Simulation summary

| Compound | System | Theory | Zero-point energy [eV] |
|---|---|---|---|
| gaseous Ni(MeCp)(OH)⁻ | doublet, anion of: hydroxo(methylcyclopentadienyl)nickel | ωB97X-D3(BJ) | 3.327 |
| gaseous Pt(acac)⁻ | triplet, anion of: (acetylacetonato)platinum | ωB97X-D3(BJ) | 3.037 |
| gaseous CF3SO3H | name: trifluoromethanesulfonic acid | ωB97X-D3(BJ) | 1.092 |
| gaseous In(NMe2)2⁻ | singlet, anion of: bis(dimethylamido)indium | ωB97X-D3(BJ) | 4.348 |